DFT results

Within DFT-PBEsol, an individual Rh atom on the (0001) surface of Zr is found to have a shortest distance to an Zr atom at the transition state of the lowest-barrier hop of 2.46 Å, a vertical distance above the clean surface's outermost atom at the saddle of the minimum-barrier hop of 1.75 Å and a magnitude of the adatom's Hirshfeld magnetic moment (spin only) at the easiest hop's transition state of 0.00 μ_B.